Computed values

With r2SCAN+rVV10 with HSE06 band edges, we obtain for C2/m As2Te3(001) on Immm Sr2PdO3(001) a band offset VBM(As2Te3) − VBM(Sr2PdO3) of 0.95 eV and a band offset CBM(As2Te3) − CBM(Sr2PdO3) of -0.41 eV.
With r2SCAN+rVV10 with HSE06 band edges, we obtain for Mg2NF (001) [I41/amd] covered by BiInO3 (110) [Pna21] a band offset VBM(BiInO3) − VBM(Mg2NF) of -1.27 eV.